Calculated properties

According to r2SCAN+rVV10, a surface Mo atom (bonded to 10 Mo, and to O of the adsorbate; 0.1 Å above the adsorbate-free surface's top heavy atom; one of 2 alike) beside intact adsorbed acetylacetone (enol) on pristine Mo(110) (0.89 nm⁻² coverage) has a Mo-Mo bond length (min) of 2.69 Å, a max. Mo-Mo bond distance of 3.22 Å and a r(Mo_surf–O_ads) of 2.22 Å.